Simulation summary

Zr₂TiS₃Se₃, nanosheet
functional: r2SCAN+rVV10
ionisation energy: 6.01 eV

Sc₂InAl₃N₆ (space group P3̄m1), Al-site Si (site 2 of 2), 1-in-12 replacement
functional: vdW-DF-cx
remark: doubtful: it includes the strain energy of another functional's geometry
substitution energy: 1.87 eV

K₂Sn₃Te₅ (space group C2/m)
functional: DFT-HSE06
volume: 38.0 Å^3/atom

La₈As₃PS₄ (space group R3̄m)
functional: HISS
density of states within about 0.4 eV of the Fermi energy: 0.303 states/eV per atom

Ag₂BiSbF₈ (space group I4/mmm)
functional: DFT-r2SCAN
remark: doubtful
orientationally averaged effective hole mass (harmonic average): 5.852 m0

(0001)-oriented In₂Te₃ surface (space group R3̄c), t_film = 10.0 Å
functional: TASK
ionisation energy: 5.76 eV

SrCaIrPtSn₄ (space group Amm2)
functional: DFT-r2SCAN
average distance from Ca to its 13 nearest neighbors: 3.413 angstrom

(1 1 0)-oriented MnCoPtAl surface (space group F4̄3m), t_film = 8.4 Å
functional: LDA (VWN)
remark: doubtful: it includes the strain energy of another functional's geometry
E_surf: 2.33 J m-2

In₈Al₄P₆Sb₃As₃ (space group Cm)
functional: DFT-PBEsol
E_mix (ref. In₄Al₂P₃As₃ and In₄Al₂P₃Sb₃, both P3m1): 3.576 meV/atom

Na2B2Se7 (space group P-1)
functional: DD-RSH-CAM
calculated largest gap near EF: 2.903 eV
calculated HOMO-LUMO gap: 2.903 eV

Ba₂LaRuO₆ (space group P1̄), O-site N (site 3 of 3), 1-in-24 replacement
functional: DFT-r2SCAN
remark: not the ground state
a-axis length: 6.035 angstrom
lattice parameter b: 6.034 angstrom
unit-cell parameter c: 6.078 angstrom
average distance from the dopant site to its nearest neighbor: 1.665 angstrom
volume change per atom: 0.387 %

Ti₂Pt₃Pd₃ (space group P6₃/mmc), neutral Pt vacancy defect, 48 atoms per supercell, pure elements as reference
functional: DFT-r2SCAN
defect formation energy: 2.55 eV

HfTi₂VSe₈ (space group P2/m), nanosheet, layer count 2
functional: rVV10
vacuum work function: 5.58 eV

Ta₃Ti₂VC₆ (space group P1̄), neutral interstitial H, 24 atoms per supercell, pure elements as reference
functional: DFT-PBEsol
defect formation energy: 1.13 eV

Y₃InO (space group Pm3̄m), In-site Sn, 1-in-8 replacement
functional: SCAN
density of states within about 0.4 eV of the Fermi energy: 0.677 states/eV per atom

Ta₇Nb₉ (space group Pm3̄m), neutral Ta vacancy defect (site 3 of 3), 32-site supercell
functional: r2SCAN+SOC
density of states within about 0.4 eV of the Fermi energy: 1.170 states/eV per atom